Calculated properties

Compound & Case & Functional & Shortest bond from adsorbate Hf to surface Cu [Å] \\
\hline
Hf(OiPr)4 adsorbed on bare Cu(111) & associative (non-dissociative) adsorption at 0.67 nm⁻² & rev-vdW-DF2 & 3.26 \\